Calculated properties

According to r²SCAN, Ca2Y3Si3O13 (space group P63/m) has a saturation magnetisation μ_0M_s of 0.045 T.
According to r2SCAN+U, ScAu₂NiO₆ (space group C2/c) has a D_calc of 7.93 g/cm^3.
According to r2SCAN+rVV10, C₁₀H₁₄ (space group P2₁/c) has a minimum carbon–hydrogen bond distance d_min of 1.09 Å and a minimum C–C interatomic distance of 1.31 Å.
At the r²SCAN level, Al₂Ga₂Ag₅ (space group C2/m) shows an abs. cross section per particle volume (small sphere in water, 400–700 nm) of 9.4 μm²/μm³ and an abs. cross section per particle volume (small sphere in water, 700–1350 nm) of 2.6 μm²/μm³.
According to r2SCAN+U, NpYb₂O₆ (space group P4₂/mnm) has a minimum neptunium–oxygen bond distance d_min of 2.07 Å and a minimum ytterbium–oxygen bond distance d_min of 2.22 Å.
At the r2SCAN+rVV10 level, PbFr₂Cl₆ (space group Fm-3m) shows a per-atom electron population of the occupied Pb(6s) states of 1.3, an occupied Pb 6s band center relative to the valence band maximum of -7.46 eV, a per-atom electron population of the occupied Pb(6p) states of 1.7, a per-atom electron population of the occupied Cl(3p) states of 5.5 and an occupied Cl 3p band center relative to the valence band maximum of -0.91 eV.
According to r²SCAN, BeCo₃U₂Si₄ (space group P-4m2) has a cell volume per atom of 14.4 Å³ per atom.
At the r²SCAN level, Na2IrH2F8 (space group C2/m) shows an average volume of sodium atoms by Bader partitioning of 8.1 Å^3, an average volume of iridium atoms by Bader partitioning of 12.3 Å^3, an average volume of hydrogen atoms by Bader partitioning of 0.9 Å^3 and an average volume of fluorine atoms by Bader partitioning of 14.7 Å^3.